Simulation summary

| compound | system | method | remark | result |
|---|---|---|---|---|
| isolated neutral Cr–Cr atom pair | energetically lowest electronic state obtained | scalar-relativistic r²SCAN | - | E(HOMO) at a distance of 0.5 Å -3.87 eV; E(HOMO) at a distance of 0.6 Å -4.47 eV; E(HOMO) at a distance of 0.7 Å -4.31 eV; E(HOMO) at a distance of 0.8 Å -4.12 eV; E(HOMO) at a distance of 0.9 Å -4.03 eV; E(HOMO) at a distance of 1 Å -3.97 eV |
| wet-etch step in which aqueous H2O2 breaks the Ge-O bond of the GeO2 cluster model GeCl2(OH)-OGeH3 while keeping its own O-O bond | 3 additional explicit H₂O, etchant at 1 mol L⁻¹, associative reaction path | ωB97M-V/SMD//B3LYP-D4 | this method missed its lab check | Gibbs energy change ΔG for forming the prereaction complex from the separated reactants at 25 °C 21.7 kJ/mol; G(first intermediate, adduct) − G(separated reactants) at 25 °C 41.1 kJ/mol; Gibbs free energy change from the separated reactants to the second intermediate, an adduct, at 25 °C 38.3 kJ/mol; TS3 free energy vs. free reactants (Ge-O bond rupture, 25 °C) 55.2 kJ/mol; Gibbs free energy of the product complex relative to the separated reactants at 25 °C 37.8 kJ/mol |
| glassy InGaZnO4 | Ga atom (bonded to 5 O; to 4 O without the defect; 2.53 Å from the defect) at interstitial H (charge +1; as a hydroxyl; nearest metals Ga at 2.5 Å, Zn at 2.5 Å, Zn at 2.7 Å, Ga at 2.7 Å and Ga at 2.8 Å) | DFT-r2SCAN | not checked against measurements; a learned potential made the glass; includes a lasting rearrangement of the glass; without the cell's charged background, about 0.2 eV higher per unit of positive charge; with the core hole its sign may differ | Ga 1s BE shift (initial state only) vs. mean Ga BE of the defect-free film 0.15 eV; initial-state contribution to the Ga 1s binding energy shift, referenced to the same atom with no defect present 0.26 eV |
| O vacancy in the vicinity of the a-InGaZnO4/a-HfO2 interface | interface 2, depth 2.0 Å into a-InGaZnO4, CN(Ga) = 2, CN(In) = 1, CN(Zn) = 1 | DFT-r2SCAN | one site in one model; one charge is only metastable; the glass itself may hold the carrier; a nearby site is lower; a lower state of another sort isn't counted; not converged with the cell's size; a lower structure may be missing; the same calculation in HSE06 missed its lab check | thermodynamic transition level ε(+2/0) relative to the valence band maximum of amorphous InGaZnO4 2.10 eV |
| a single Ru adatom on Cu(111) with Bi in a quarter of its top layer | - | r²SCAN+rVV10 | not checked against measurements; the adatom is metastable, as it's lower once it enters or rearranges the surface; functionals disagree on its spin; the added element's arrangement is assumed | minimum activation energy for surface diffusion by hopping 0.628 eV; exchange-mechanism migration barrier of the adatom at the surface 0.923 eV |
| the reaction Al(C2H5)3* → Al(C2H5)2* + C2H5* on Al/Ni-terminated NiAl(110) precovered with 3.2 C2H5 per nm² | 0.94 nm² cell | r²SCAN+rVV10//rev-vdW-DF2 | the same calculation in rev-vdW-DF2 missed its lab check on clean surfaces' barriers; the saddle has no imaginary mode on a rigid slab | Ea from the adsorbed reactant 0.23 eV; transition-state energy referenced to the vapour-phase reactant -1.14 eV; TS energy shift, covered minus clean surface, gas-referenced 0.04 eV |
| dehydrated amorphous SiO2 with 1.4 free OH groups per nm² and strained, exposed Si atoms | reaction [C6H5N]H* + MoO2Cl2 → [C6H5N]MoO2Cl* + HCl at a full inhibitor layer of aniline (bound by aniline → C6H6N* + H*; 1.4 per nm²), 1.45 nm² periodic slab, gas held at 10 Pa | transition-state theory on r²SCAN+rVV10 | not checked against measurements; one patch of a glass that a learned potential made; the slab has a lower form; with estimated vibrations | Ea(from adsorbed state, 400 °C) in the Arrhenius rate law 1.28 eV; log₁₀ of the Arrhenius prefactor for the surface reaction starting from the adsorbed state, in s⁻¹, at 400 °C 13.2; log k (base 10, k in s⁻¹) for the surface reaction from the adsorbed state at 400 °C 3.6; log10(k_rev/s⁻¹) at 400 °C 9.0; log10 of the reactive sticking coefficient at 400 °C -9.4 |
| ZB gallium(III) arsenide | Li interstitial, lowest formation energy configuration for each q | DD-r²SCAN | - | ΔV_rel (q = +1, EF = EV) 9.3 Å^3; ΔV_rel (q = +1, EF = EC) 27.5 Å^3; strain derivative of the defect formation energy, dE_f/dε, for biaxial tension in the (001) plane, q = +1, EF at the VBM -50 meV/%; linear coefficient of E_f(ε) for uniaxial stress in the [110] direction, ε > 0 in tension, charge state +1, εF at the VBM -24 meV/% |
| H interstitial in amorphous In-Zn-O (In:Zn = 1:3) | charge state q = +1, hydroxyl with r(O–Zn) = 2.02, 2.06 Å, r(O–In) = 2.20 Å and r(H···O) = 1.84 Å to the next O | DFT-r2SCAN | a learned potential made the glass; this method's wavenumbers just missed their lab check | O-H stretching mode frequency (harmonic) 3244 cm⁻¹; d_O-H 0.990 Å; QTAIM charge of H 0.60 e |
| OH-containing amorphous SiO2 (OH/Si molar ratio 1/6, cell composition Si36O75H6) | reaction Si-O + H2O → Si-OH + H-O of one molecule with one Si-O bond, local geometry of one site selected for a low transition state: Si–O 1.63 Å, Si–O–Si 138°, 4 O nearest neighbours at the attacked Si, 2 Si at the leaving O | PBE0-D3(BJ) on r²SCAN+rVV10 geometries | the same calculation in r2SCAN+rVV10 missed its lab check on reaction energies; the glass is a bond-switching model | reaction energy relative to the gas-phase molecule and the pristine glass (negative = exothermic) -0.27 eV |
| H impurity at the coincidence interface of (111)-oriented Ir and (0001)-oriented Ti | 1.02 nm² of interface per solute atom, supercell with 16:13 surface cells, rotation angle 13.9°, in-plane strains in Ti of 2.7% and 2.7% | RPBE | the same calculation in r2SCAN missed its lab check; an idealized interface, with no sites tried inside the Ti; the interface's composition is only metastable; a lower structure may exist; the conductor would break within itself first | Rice-Wang strengthening energy per solute atom (positive = strengthening, negative = embrittling), solute remaining on the Ir surface 0.30 eV |
| CH2CHCCH* on the Si-terminated hexagonal MoSi2(10-11) surface | - | rev-vdW-DF2 | this method missed its lab check | adsorbate binding energy (negative = attractive) -3.57 eV; ΔEf [CH4(g)/H2(g) reference] 3.33 eV |
| gas-phase reaction CuCl → Cu + Cl | - | a collision-limit estimate on ωB97M(2)//PBE0-D3(BJ) with Lindemann falloff | not checked against measurements | log10 of an upper bound on the rate constant in s⁻¹ at 300 °C, in 100 Pa of N2 -26.3 |
| Ta at the Σ3 (112)[1-10] symmetric tilt grain boundary in fcc Rh | one solute atom per 0.71 nm² | RPBE | only its sign in r2SCAN was checked against measurements | Rice-Wang change in work of separation per solute atom, solute at its most stable site on either fracture surface (negative if embrittling) -0.34 eV |
| gaseous MoCl3⁺ | triplet, cation of: molybdenum trichloride | PBE0-D3(BJ)//ωB97X-D3(BJ) | the singlet is spin-contaminated, so the true gap may differ much | singlet energy relative to the triplet (without ZPE) 0.28 eV |
| step in which adsorbed CCHC(C)CHO and adsorbed O react to give adsorbed CCHC(C)CO and adsorbed OH on Ru(10-11) | - | harmonic transition-state theory on rev-vdW-DF2 | this method missed its lab check on barriers | base-10 logarithm of the per-site forward rate constant in s⁻¹ at 200 °C and unit coverages -2.7; base-10 logarithm of the per-site forward rate constant in s⁻¹ at 300 °C and unit coverages 0.0; base-10 logarithm of the per-site forward rate constant in s⁻¹ at 400 °C and unit coverages 1.9; 300 °C reverse rate constant per site at unit coverages, log10(k/s⁻¹) 4.6 |